1. ZnInGaO4 (R3m), interstitial Si: HSE (remark: the guest may have taken a host atom's site; this charge state isn't settled) nearest-neighbour distance dNN of Si (neighbour: O), charge +4 1.63 Å, nearest-neighbour distance dNN of Si (neighbour: O), charge +3 1.64 Å
2. anatase TiO₂ (I4₁/amd), point defect Si_Ti: DD-RSH-CAM (remark: this charge state isn't settled) nearest-neighbour distance dNN of Si (neighbour: O), charge 0 1.77 Å, magnitude of the Si displacement from its lattice site for defect charge 0 0.00 Å
3. alpha-SnO (P4/nmm), Si on O's site: r²SCAN+rVV10 nearest-neighbour distance dNN of Si (neighbour: O), charge 0 1.77 Å, magnitude of the Si displacement from its lattice site for defect charge 0 0.80 Å
4. bixbyite Sc₂O₃, point defect Siᵢ: r²SCAN nearest-neighbour distance dNN of Si (neighbour: O), charge +4 1.62 Å, nearest-neighbour distance dNN of Si (neighbour: O), charge +2 1.70 Å, nearest-neighbour distance dNN of Si (neighbour: O), charge 0 1.69 Å, nearest-neighbour distance dNN of Si (neighbour: O), charge -1 1.69 Å, nearest-neighbour distance dNN of Si (neighbour: O), charge -2 1.71 Å
5. ZrO2 (Pca21), interstitial Si: HSE (remark: this charge state isn't settled) nearest-neighbour distance dNN of Si (neighbour: O), charge +4 1.75 Å, nearest-neighbour distance dNN of Si (neighbour: O), charge +2 1.71 Å, nearest-neighbour distance dNN of Si (neighbour: O), charge +1 1.67 Å, nearest-neighbour distance dNN of Si (neighbour: O), charge 0 1.69 Å, nearest-neighbour distance dNN of Si (neighbour: O), charge -2 1.76 Å
6. monoclinic ordered Hf₀.₅Zr₀.₅O₂ (P2₁), point defect Siᵢ, ordered alloy: HSE nearest-neighbour distance dNN of Si (neighbour: O), charge +4 1.75 Å, nearest-neighbour distance dNN of Si (neighbour: O), charge +2 1.72 Å, nearest-neighbour distance dNN of Si (neighbour: O), charge 0 1.71 Å, nearest-neighbour distance dNN of Si (neighbour: O), charge -2 1.76 Å
7. β-Ga2O3 (C2/m), Si on O's site, on the 4i site with 3 Ga neighbours at a mean 1.87 Å: r²SCAN nearest-neighbour distance dNN of Si (neighbour: O), charge +4 1.67 Å, magnitude of the Si displacement from its lattice site for defect charge +4 2.42 Å, nearest-neighbour distance dNN of Si (neighbour: O), charge +2 1.72 Å, magnitude of the Si displacement from its lattice site for defect charge +2 1.58 Å, nearest-neighbour distance dNN of Si (neighbour: O), charge 0 1.80 Å, magnitude of the Si displacement from its lattice site for defect charge 0 0.64 Å
8. wurtzite ZnO, point defect Siᵢ: DD-RSH-CAM (remark: this charge state isn't settled) nearest-neighbour distance dNN of Si (neighbour: O), charge +4 1.63 Å, nearest-neighbour distance dNN of Si (neighbour: O), charge +3 1.62 Å
9. bromellite (BeO), point defect Si_Be: r²SCAN nearest-neighbour distance dNN of Si (neighbour: O), charge -3 1.88 Å, magnitude of the Si displacement from its lattice site for defect charge -3 0.57 Å, nearest-neighbour distance dNN of Si (neighbour: O), charge -4 1.82 Å, magnitude of the Si displacement from its lattice site for defect charge -4 0.48 Å
10. YAG (Y3Al5O12) (Ia-3d), Si on O's site: HSE nearest-neighbour distance dNN of Si (neighbour: O), charge +6 1.64 Å, magnitude of the Si displacement from its lattice site for defect charge +6 2.40 Å, nearest-neighbour distance dNN of Si (neighbour: O), charge +4 1.68 Å, magnitude of the Si displacement from its lattice site for defect charge +4 1.59 Å, nearest-neighbour distance dNN of Si (neighbour: O), charge +2 1.70 Å, magnitude of the Si displacement from its lattice site for defect charge +2 1.35 Å
11. cubic Y₂O₃ (Ia-3), point defect Siᵢ: HSE nearest-neighbour distance dNN of Si (neighbour: O), charge +4 1.63 Å, nearest-neighbour distance dNN of Si (neighbour: O), charge +2 1.71 Å, nearest-neighbour distance dNN of Si (neighbour: O), charge 0 1.73 Å, nearest-neighbour distance dNN of Si (neighbour: O), charge -2 1.74 Å
12. rhombohedral Pb₂ZrTiO₆ (R3m), point defect Siᵢ: r²SCAN (remark: this charge state isn't settled) nearest-neighbour distance dNN of Si (neighbour: O), charge +4 1.69 Å, nearest-neighbour distance dNN of Si (neighbour: O), charge +2 1.64 Å, nearest-neighbour distance dNN of Si (neighbour: O), charge 0 1.67 Å
13. ceria (CeO₂), point defect Siᵢ: DD-RSH-CAM (remark: this charge state isn't settled) nearest-neighbour distance dNN of Si (neighbour: O), charge +4 1.63 Å, nearest-neighbour distance dNN of Si (neighbour: O), charge +3 1.63 Å, nearest-neighbour distance dNN of Si (neighbour: O), charge +2 1.60 Å
14. alpha-quartz GeO₂ (P3₁21), point defect Si_O: r²SCAN (remark: this charge state isn't settled) nearest-neighbour distance dNN of Si (neighbour: O), charge +1 1.60 Å, magnitude of the Si displacement from its lattice site for defect charge +1 2.44 Å, nearest-neighbour distance dNN of Si (neighbour: O), charge 0 1.62 Å, magnitude of the Si displacement from its lattice site for defect charge 0 2.34 Å
15. tetragonal PbTiO₃, point defect Siᵢ: DD-RSH-CAM (remark: this charge state isn't settled) nearest-neighbour distance dNN of Si (neighbour: O), charge +4 1.67 Å, nearest-neighbour distance dNN of Si (neighbour: O), charge +3 1.70 Å, nearest-neighbour distance dNN of Si (neighbour: O), charge +1 1.61 Å
16. α-TeO₂, point defect Si_O: HSE (remark: this charge state isn't settled) nearest-neighbour distance dNN of Si (neighbour: O), charge +4 1.61 Å, magnitude of the Si displacement from its lattice site for defect charge +4 1.69 Å, nearest-neighbour distance dNN of Si (neighbour: O), charge +1 1.60 Å, magnitude of the Si displacement from its lattice site for defect charge +1 1.89 Å, nearest-neighbour distance dNN of Si (neighbour: O), charge 0 1.60 Å, magnitude of the Si displacement from its lattice site for defect charge 0 1.92 Å